Q: What does ωB97X-D3(BJ) give for gaseous MoH(GeH3)Cl4?
A: The permanent dipole moment is 1.40 D.

Task: estimate the rev-vdW-DF2 result for gaseous Ce(C13H23)3 (C13H23 has SMILES C=C(C=C([CH2-])C(C)(C)C)C(C)(C)C) (from the crystal with space group P-1, 2 formula units per primitive cell).
Answer: total dipole moment 0.04 D and average cerium–carbon bond length 2.882 angstrom

Q: What does ωB97X-D3(BJ) give for gaseous Co(CH3NC(CH2)NCH3)(Me-amd) (Me-amd: N,N'-dimethylacetamidinate) (remark: a ground state's spin is unsure)?
A: The permanent dipole moment is 0.01 D.

Task: estimate the ωB97X-D3(BJ) result for gaseous singlet RuH3Cl (remark: a species has a lower, rearranged form; a species is a high-lying singlet, not what would really form).
Answer: permanent dipole moment 3.39 D

Task: estimate the ωB97X-D3(BJ) result for gaseous triplet RhH(O)(PF3)3 (remark: a species has a lower, rearranged form; a species is a high-lying triplet, not what would really form).
Answer: permanent dipole moment 1.41 D

Task: estimate the ωB97X-D3(BJ) result for gaseous Hf(OSiH2OSiH2OH)CpCl2.
Answer: permanent dipole moment 5.23 D

Task: estimate the rev-vdW-DF2 result for gaseous CeC16H36O4, the monomer of Ce2(OtBu)8 (from the crystal with space group P21/c, 2 formula units per primitive cell).
Answer: total dipole moment 0.36 D